Computed values

[r2SCAN meta-GGA] RbFeS2O8 (space group C2/m, No. 12): crystallographic density D_x = 2.98 g cm⁻³, energy relative to the most stable decomposition products = 23 meV per atom, cohesive energy = 4.51 eV per atom
[r2SCAN meta-GGA] AgNaPO4 (space group Pccm, No. 49): crystallographic density D_x = 3.57 g cm⁻³, cohesive energy = 4.44 eV per atom
[r2SCAN+U] VFeMnO5 (space group C2/c, No. 15): crystallographic density D_x = 4.03 g cm⁻³
[DFT (PBE)] FeAgCs2F6 (space group Fm-3m, No. 225): crystallographic density D_x = 4.94 g cm⁻³, energy relative to the most stable decomposition products = -5 meV per atom, cohesive energy = 3.83 eV per atom
[r2SCAN meta-GGA] Mg2GeTeBr4 (space group P-3m1, No. 164): crystallographic density D_x = 4.09 g cm⁻³, energy relative to the most stable decomposition products = 8 meV per atom, cohesive energy = 3.16 eV per atom
[DFT (PBEsol)] LiNbO3-type manganese titanate: crystallographic density D_x = 4.83 g cm⁻³ [measured: density = 4.68 g/cm³ (LiNbO3 structure (MnTiO3-II))]
[DFT (PBE)] palladium(III) oxide (Pd2O3) (space group R-3c, No. 167): crystallographic density D_x = 7.40 g cm⁻³, energy relative to the most stable decomposition products = 129 meV per atom, cohesive energy = 3.64 eV per atom, N(E_F) = 0.75 per eV per atom
[rev-vdW-DF2] Ag2Ra3O4Br2 (space group I4/mmm, No. 139): crystallographic density D_x = 7.76 g cm⁻³, energy relative to the most stable decomposition products = -26 meV per atom, N(E_F) = 0.13 per eV per atom